Calculated properties

Task: estimate the r2SCAN+rVV10 result for HfCl4 adsorbed on a full inhibitor layer of hexanethiol (bound by HexSH → C6H13S* + ½ H2; 5.7 per nm²), less one molecule per cell, on bare Ru(0001) (1.57 nm² cell).
Answer: d_min(Hf_molecule–H_inhibitor) 3.20 angstrom, Δz of the precursor's Hf from the undisturbed layer's top heavy atom, positive above it 1.1 angstrom and net Bader charge of the adsorbed molecule -0.04 e